Computed values

PBEsol on r²SCAN+rVV10 geometries gives a free-standing (111) slab of polar orthorhombic (Pca21) Hf₀.₅Zr₀.₅O₂ with 5 cation layers (P ∥ c, Hf/Zr layer-ordered, 1 extra O²⁻ on the +P face and 1 O²⁻ vacancy on the −P face per 45 Å²) (remark: not checked against measurements; includes the effect of the field from its faces' net charge) a slab energy in excess of the bulk crystal divided by the total area of both surfaces of 1.351 J m⁻², an energy with respect to the bulk monoclinic (P21/c) phase of 438.0 meV per cation and a reaction energy per pair of charges placed on the surfaces, relative to the clean slab (negative if favourable) of 0.006 eV.